Computed values

Calculations on CsK2Au3Bi2 (R-3m) with r²SCAN yield a theoretical band gap of 1.11 eV.